When a Zn atom (neighbours O at 1.91, 1.93 and 2.02 Å; H at 1.71 Å; nearest metal Zn at 2.72 Å; 1.71 Å from the defect) at interstitial H (charge -1; as H on metal; nearest metals Zn at 1.7 Å, In at 1.9 Å, Zn at 2.7 Å, Zn at 2.8 Å and Zn at 3.0 Å) in amorphous In-Zn oxide (In:Zn = 1:5) is calculated with HSE06 on r2SCAN geometries (remark: such values missed their lab check; a learned potential made the glass; usually not the lowest form at this charge; includes a lasting rearrangement of the glass), the ⁶⁷Zn NMR quadrupolar coupling parameter C_Q is -23.5 MHz and the EFG asymmetry parameter η is 0.63. When a Zn atom (bonded to 4 O at 1.97 to 2.20 Å) in amorphous oxide of Ga and Zn in the atomic ratio 1:1 (sample 7, generated by quenching, no defect introduced) is calculated with r2SCAN with semicore states (remark: such values missed their lab check; a learned potential made the glass), the ⁶⁷Zn NMR quadrupolar coupling parameter C_Q is 38.0 MHz.